Computed values

We ran r2SCAN+rVV10 on AlZnLa<sub>3</sub>S<sub>7</sub> (#173) and found that its net magnetization is 0.0 μ_B/atom. When Ti29N32 (Pmm2) is calculated with r²SCAN, the average volume per atom is 10 Å³/atom. When SrBePF (P4/nmm) is calculated with HSE06 with spin-orbit coupling where it matters, at 300 K, the HSE06 hole DOS mass is 1.92 mₑ. When Sc4Ti4TeO16 (P-1) is calculated with r²SCAN, the average volume per atom is 13 Å³/atom. We ran r²SCAN on Ca<sub>7</sub>LiTe<sub>8</sub>F<sub>48</sub>(100) (#107) and found that its VBM depth below vacuum is 7.0 eV. When CrRh2Ir4 (C2/m) is calculated with r²SCAN, the average volume per atom is 14 Å³/atom. We ran r2SCAN+rVV10 on Nb<sub>5</sub>S<sub>8</sub>F<sub>2</sub> (#160) and found that its E<sub>exfol</sub> is 8.9 meV/Å^2. We ran r²SCAN on Re<sub>3</sub>WNb<sub>2</sub>Ta<sub>2</sub> (#224) and found that its compression modulus is 279 GPa. When WTiN<sub>2</sub>(10-11) (#160) is calculated with r²SCAN, the surface energy σ is 2.1 J/m^2. We ran r2SCAN+rVV10 on W2MoSe3S3 (Cmc21) and found that its elastic shear modulus is 40 GPa and its E-modulus is 97 GPa. We ran r2SCAN+U on a neutral O vacancy (V<sub>O</sub>) in Ni<sub>2</sub>K<sub>2</sub>Si<sub>2</sub>O<sub>7</sub> (#193) (O-rich) and found that its defect formation enthalpy ΔH<sub>f</sub> is 6.1 eV. We ran r²SCAN on Zr<sub>12</sub>Hf<sub>4</sub>C<sub>15</sub> (#229) and found that its elastic shear modulus is 170 GPa and its E-modulus is 406 GPa. When Th<sub>5</sub>Sc<sub>2</sub>S<sub>8</sub> (#71) is calculated with r²SCAN, the net magnetization is 0.0 μ_B/atom. We ran r2SCAN+rVV10 on sulvanite-type NbCu<sub>3</sub>S<sub>4</sub> and found that its ΔH<sub>f</sub> is -0.7 eV atom⁻¹. When cinnabar (HgS) is calculated with r2SCAN+rVV10, the elastic shear modulus is 15 GPa and the E-modulus is 36 GPa. When V<sub>8</sub>Ag<sub>7</sub>O<sub>24</sub> (#5) is calculated with r²SCAN (remark: the magnetic order is undecided), the largest atomic magnetic moment is 0.12 μ_B, the magnetization is 0.02 T, the magnitude of the spin polarization at the Fermi level is 87 % and the energy change from FM to the most stable non-FM ordering is 3 meV per magnetic atom. We ran r²SCAN on the (201) surface of K2Sn2O3 (I213) (remark: on (201), N nearest to Sn, H to O) and found that its activation barrier E<sub>a</sub> for NH<sub>3</sub>(ads) dissociation calculated with the r2SCAN functional is 0.02 eV and its transition-state (TS) energy for NH<sub>3</sub> splitting at the r2SCAN level is -1.14 eV. We ran r²SCAN on Eu2Hf7N11 (C2/m) and found that its compression modulus is 199 GPa. When Mo<sub>2</sub>AlCsO<sub>8</sub>(0001) (#164) is calculated with band alignment in G0W0 (on r2SCAN's bands), the G₀W₀ ionization energy (IE) of the lowest-energy facet is 7.55 eV and the EA (G0W0, most stable surface) is 0.72 eV. When GdAsO<sub>4</sub> (#14) is calculated with HSE, the calculated electronic band gap is 6.1 eV. We ran r2SCAN+rVV10 on CsGe<sub>8</sub>Nb<sub>32</sub>Te<sub>32</sub> (#83) and found that its elastic shear modulus is 12 GPa and its E-modulus is 32 GPa. When Mg3Zn12AlOF31 (Cm) is calculated with r2SCAN+rVV10, the energy gain upon hole self-trapping is 1.52 eV and the hole polaron level above the VBM is 3.08 eV. We ran r²SCAN on Zr36BeAl17C18 (P-6m2) and found that its net magnetization is 0.0 μ_B/atom. We ran r2SCAN+rVV10 on Sr<sub>3</sub>AsCl<sub>3</sub> (#221) and found that its calculated electronic band gap is 1.9 eV. When SnTiOs<sub>2</sub>(100) (#225) is calculated with r2SCAN+rVV10, the surface energy σ is 3.1 J/m^2. When Sn<sub>7</sub>Li<sub>3</sub>Te<sub>10</sub> (#123) is calculated with r²SCAN, the average volume per atom is 30 Å³/atom. When Au<sub>3</sub>CuPa<sub>2</sub> (#191) is calculated with r²SCAN, the compression modulus is 135 GPa. We ran r²SCAN on the (110) surface of PbHf7Zr8O32 (I-42m) and found that its surface energy σ is 1.6 J/m^2. When Ti<sub>2</sub>Al<sub>2</sub>Gd<sub>4</sub>Ca<sub>2</sub>NaKO<sub>16</sub> (#35) is calculated with r²SCAN, the compression modulus is 118 GPa. We ran the study of doping limits (r2SCAN+rVV10, against HSE06's band edges) on Hg<sub>4</sub>MgTe<sub>5</sub> (#119) and found that its n-type doping limit (E<sub>CBM</sub> − E<sub>F</sub>) is -0.42 eV, its p-type pinning level E<sub>pin</sub> − E<sub>VBM</sub> is -0.12 eV and its lower of the n-type and p-type doping limits is -0.42 eV. We ran r²SCAN on CoCu<sub>11</sub>Sr<sub>3</sub>RbO<sub>16</sub>(20-1) (#12) (remark: may be polar) and found that its surface energy σ is 0.7 J/m^2. When Zn<sub>3</sub>Cd<sub>2</sub>I<sub>8</sub> (#11) is calculated with r2SCANh, the average volume per atom is 39 Å³/atom.